Calculated properties

Compound & Space group & Functional & Bulk modulus K [GPa] \\
\hline
monoclinic Ni₆Cu₂Ge₇Si & Pm & r²SCAN+rVV10 & 132 \\
tetragonal TiTa₂Fe₄IrSn₃ & I-4m2 & GGA-PBEsol & 190 \\
tetragonal V₁₁Mn₈Al₅ & P4/nmm & r²SCAN & 106 \\
Heusler Co₂ZrSn & Fm-3m & r²SCAN & 162 \\
monoclinic Cs₂Cu₂Te₇Se & P2₁ & r²SCAN+rVV10 & 18 \\
orthorhombic Cr₄AlB₄ & Immm & r²SCAN & 243 \\
Ti3N & P42/mnm & r²SCAN & 166 \\
Ca2NiSi3 & Fmmm & r²SCAN & 77 \\